Crystal, Space group, System, Theory, Remark, Result
Au5Al, P-62m, "neutral Al-on-Au antisite (next to 2 Al and 10 Au), 36-atom cell, Au-rich", BEEF-vdW, doubtful: it includes the strain energy of another functional's geometry, formation energy E_f -0.57 eV
Sc-Pt-Ga compound ScPt3Ga3, #148, "(10-11)-oriented surface, t_film = 11.0 Å", optPBE-vdW, -, mean density of states in a window of roughly ±0.2 eV centred on E_F 0.401 states/eV per atom
Mg2Rh, Cmcm, -, HISS, -, mean density of states in a window of roughly ±0.2 eV centred on E_F 0.220 states/eV per atom
Bi3SnAsS7, #8, -, GGA-PBEsol, -, enthalpy of formation -0.31 eV/atom
Mg-La-Y compound Mg9LaY2, #12, "neutral Mg antisite on the Y site (Mg_Y), 36 atoms/cell", OFR2, -, mean density of states in a window of roughly ±0.4 eV centred on E_F 0.783 states/eV per atom
ScCu2Si, Cmcm, "(001) surface, 6.3 Å film", HISS, -, theoretical band gap E_g 0.00 eV
magnesium nickel phosphide (MgNiP), #129, "(100)-oriented surface, t_film = 7.5 Å", HSE06 hybrid DFT, -, theoretical band gap E_g 0.00 eV
Y-Rh-Ga compound YRh2Ga2, #129, -, GGA-PBEsol, -, bulk modulus B_0 139 GPa
beryllium cadmium zinc telluride (Be4CdZn3Te8), #156, -, DD-RSH-CAM, -, theoretical width of the largest electronic gap close to E_F 2.414 eV; theoretical E_LUMO − E_HOMO 2.414 eV
(010)-oriented RbBr2Cl surface, #8, t_film = 5.1 Å, r2SCAN meta-GGA, -, ionization potential 6.90 eV
Nb-W-Mo compound NbWMo3, #107, "(110)-oriented surface, t_film = 6.7 Å", r2SCAN+SOC, -, work function 4.68 eV
(100)-oriented CuThPO surface, #129, t_film = 3.9 Å, r2SCAN+D4, -, γ_surf 1.53 J/m2
AuBa2O2Cl, #166, "neutral vacant O site (Va_O), 42 atoms/cell", GGA-PBEsol, -, theoretical width of the largest electronic gap close to E_F 1.743 eV; theoretical E_LUMO − E_HOMO 1.743 eV
Al2GaP2Sb, #119, "In on the Al site (In_Al), 1-in-10 replacement", DD-r2SCANH, -, theoretical width of the largest electronic gap close to E_F 1.733 eV; theoretical E_LUMO − E_HOMO 1.733 eV
Ga2RaSiSe6, #1, "neutral interstitial Cu atom (Cu_i), 30-atom supercell, referenced to the pure elements", r2SCAN+D4, doubtful: it includes the strain energy of another functional's geometry, formation energy E_f 2.19 eV
titanium nickel antimonide (TiNi9Sb2), #123, "neutral vacant Ni site (Va_Ni) (site 4 of 4), 48 atoms/cell", GGA-PBEsol, -, mean density of states in a window of roughly ±0.4 eV centred on E_F 0.649 states/eV per atom